Calculated properties

Calculations on TlYS2 in R-3m with r2SCAN+rVV10 yield an energy separation ΔE to the next valence band of 1.06 eV.

With r2SCAN+rVV10, we obtain for LiPdCl4 in P-1 a compression modulus of 22 GPa.

With DFT (r2SCAN), we obtain for monoclinic RaLuF₅ in No. 15 an energy separation ΔE to the next valence band of 0.00 eV.

With r2SCAN+rVV10, we obtain for monoclinic SrLaCuTe₃ in No. 11 a mean Bader atomic volume of strontium of 20.6 Å³, a mean Bader atomic volume of lanthanum of 23.1 Å³, a mean Bader atomic volume of copper of 16.1 Å³ and a mean Bader atomic volume of tellurium of 44.9 Å³.

Calculations on tetragonal Ba₃Zn₂ in No. 123 with DFT (r2SCAN) yield a net spin moment of 0.0 μB per atom.

With DFT (r2SCAN), we obtain for trigonal NaMgAlCl₆ in No. 163 a chlorine electric field gradient (Vzz) of 9.48 ×10²¹ V/m², an EFG asymmetry parameter η at the Cl site of 0.95, an absolute value of eQV_zz/h at the chlorine nucleus of 18.7 MHz and a position of the highest-frequency peak in the chlorine NQR spectrum of 10.7 MHz.

With DFT (r2SCAN), we obtain for V7W in R-3m a N(EF) with SOC of 1.20 per eV per atom and an atomisation energy per atom including spin-orbit effects of 5.02 eV per atom.

Calculations on Ca3IrSn3 in C2/m with DFT (r2SCAN) yield a C46 of 4.3 GPa.

Calculations on Pd2Pt5Ag in Pbam with DFT (r2SCAN) yield a R(450 nm) of 69 %, a R(550 nm) of 73 %, a R(633 nm) of 76 % and a R(650 nm) of 76 %.

With DFT (r2SCAN), we obtain for monoclinic BaPt₄P₆ in No. 15 an average Bader charge of Ba of 1.34 e, an average Bader charge of Pt of -0.33 e and an average Bader charge of P of -0.01 e.

Calculations on Ni5CuSi3 in P63/mcm with DFT (r2SCAN) yield an average Bader charge of Ni of -0.33 e, an average Bader charge of Cu of 0.11 e and an average Bader charge of Si of 0.51 e.

Calculations on orthorhombic La₅IrAg₂ in No. 55 with DFT (r2SCAN) yield a small-sphere absorption in water over the 400–700 nm range of 25 μm²/μm³ and a small-sphere absorption in water over the 700–1350 nm range of 5.0 μm²/μm³.

Calculations on Pd3Pt3In in P63/m with DFT (r2SCAN) yield a formation energy from the elements of -0.2 eV per atom.

Calculations on Ba2GeIr3O12 in R-3m with DFT (r2SCAN) yield a nearest-neighbour bond length d(Ge–O) of 1.86 Å, a nearest-neighbour bond length d(Ir–O) of 1.90 Å and a nearest-neighbour bond length d(Ba–O) of 2.84 Å.

With DFT (r2SCAN), we obtain for rhombohedral Sc₃Pd₂Al₇ in No. 166 a modulus of elasticity in shear of 70.3 GPa, a Young's modulus (Y) of 173 GPa, a Poisson's ratio of 0.23, a density ρ of 4.30 g/cm3, a bulk modulus of 108 GPa and a universal anisotropy index A^U of 0.04.

Calculations on monoclinic Be₂MnF₆ in No. 15 with r2SCAN+U yield an electron effective mass along an axis tilted 13 degrees from [101̄] of 0.65 mₑ, an electron effective mass along an axis tilted 22 degrees from [101] of 0.66 mₑ and an electron effective mass along b of 0.67 mₑ.

Calculations on rhombohedral NbTeSe in No. 160 with r2SCAN+rVV10 yield a real part of the relative permittivity at 633 nm of 13 and an imaginary part of the dielectric function at 633 nm of 7.4.

Calculations on monoclinic La₃PdZn in No. 12 with DFT (r2SCAN) yield a small-sphere absorption in water over the 400–700 nm range of 19 μm²/μm³ and a small-sphere absorption in water over the 700–1350 nm range of 4.1 μm²/μm³.

Calculations on orthorhombic Sr₄GaGe₃ in No. 25 with DFT (r2SCAN) yield an average interband dielectric loss factor ε″ over the 800–2500 nm band of 7.9.

With r2SCAN+rVV10, we obtain for La2Sc2CBi2 in I4/mmm a net spin moment with SOC of 1.32 μB per formula unit.

With r2SCAN+rVV10, we obtain for triclinic C₁₇H₁₁NO₄ in No. 2 an electron effective mass m* along a direction tilted 13° from the reciprocal axis b* of 9.6 mₑ and a conduction-band effective mass at 4° from the a axis of 30 mₑ.

With r2SCAN+U, we obtain for trigonal TlCaUCl₆ in No. 163 a Cl 3p orbital occupancy per atom of 5.5 and a normalized first moment of the occupied Cl 3p projected density of states about the VBM of -4.07 eV.

With DFT (r2SCAN), we obtain for orthorhombic Mg₅Pt₆Ga in No. 71 a C44 of 84.7 GPa, a C55 of 101 GPa and a C66 of 84.7 GPa.

Calculations on Co7As4 in Amm2 with DFT (r2SCAN) yield a nearest-neighbour bond length d(Co–As) of 2.24 Å.